Formula & Symmetry & Case & Method & Result \\
\hline
tetragonal TlCuSe & #129 & (101) surface plane, Se termination above Cu & r2SCAN+rVV10 & Se surface-atom displacement along the outward normal, referenced to the slab center -0.05 Å \\
cubic Ag$_3$TiSe$_4$ & #215 & (100) surface plane, a half layer of Ag termination above 2 Se & r2SCAN+rVV10 & Ag surface-atom displacement along the outward normal, referenced to the slab center -0.36 Å \\
monoclinic K$_4$Mo$_2$O$_6$S$_2$·3H$_2$O & #15 & (110) surface plane, H termination above O & r2SCAN & H surface-atom displacement along the outward normal, referenced to the slab center 0.06 Å \\
SrSeO3 & Pnma & (011) surface, ending in O over Sr & r2SCAN & O surface-atom displacement along the outward normal, referenced to the slab center -0.07 Å \\
cubic perovskite BaMoO$_3$ & #221 & (110) surface plane, a half layer of O termination above BaMoO & r2SCAN & O surface-atom displacement along the outward normal, referenced to the slab center -0.17 Å \\
stannite Cu$_2$CdSiTe$_4$ & - & (110) surface plane, a half layer of Cu termination above Te & r2SCAN+rVV10 & Cu surface-atom displacement along the outward normal, referenced to the slab center -0.71 Å \\
tetragonal VTe$_4$ & #124 & (110) surface plane, Te termination above Te and V & r2SCAN+rVV10 & Te surface-atom displacement along the outward normal, referenced to the slab center -0.10 Å \\
thenardite (Na$_2$SO$_4$) & - & (111) surface plane, Na termination above O & r2SCAN & Na surface-atom displacement along the outward normal, referenced to the slab center -0.19 Å \\
orthorhombic SrMg$_4$Pd & #51 & (001) surface plane, Sr termination above 2 Mg & r2SCAN & Sr surface-atom displacement along the outward normal, referenced to the slab center -0.08 Å \\
orthorhombic Sb$_2$Se$_3$ & - & (101) surface plane, Se termination above Se & r2SCAN+rVV10 & Se surface-atom displacement along the outward normal, referenced to the slab center -0.07 Å \\
cubic FeCo & #227 & (110) surface plane, FeCo termination above FeCo & r2SCAN & Fe surface-atom displacement along the outward normal, referenced to the slab center 0.04 Å; Co surface-atom displacement along the outward normal, referenced to the slab center -0.09 Å \\
cubic Ca$_3$Tl & #225 & (111) surface plane, a half layer of Ca termination above Ca and Tl & r2SCAN & Ca surface-atom displacement along the outward normal, referenced to the slab center 0.77 Å \\
orthorhombic Sr$_4$FeSbO$_8$ & #65 & (110) surface plane, a half layer of Fe termination above Sr & r2SCAN+U & Fe surface-atom displacement along the outward normal, referenced to the slab center -0.39 Å \\
A15 V$_3$Ga & #223 & (111) surface plane, a half layer of Ga termination above 3 V & r2SCAN & Ga surface-atom displacement along the outward normal, referenced to the slab center -0.17 Å \\
orthorhombic TaNiGe & #62 & (100) surface plane, Ta termination above Ni & r2SCAN & Ta surface-atom displacement along the outward normal, referenced to the slab center -0.61 Å \\
cubic CaSn$_3$ & #221 & (111) surface plane, CaSn$_3$ termination above CaSn$_3$ & r2SCAN & Ca surface-atom displacement along the outward normal, referenced to the slab center -0.05 Å; Sn surface-atom displacement along the outward normal, referenced to the slab center -0.06 Å \\